1. tetragonal PdRhAs (space group P4/nmm, #129): r2SCAN+SOC density of states within about 0.2 eV of the Fermi level 0.142 states/eV per atom
2. trigonal MnW$_{2}$S$_{4}$Se$_{2}$ (space group P3m1, #156): optB88-vdW (remark: not the ground state) density of states within about 0.2 eV of the Fermi level 0.266 states/eV per atom, spin polarisation near the Fermi level 66.72 %, largest spin moment on one atom 1.252 μB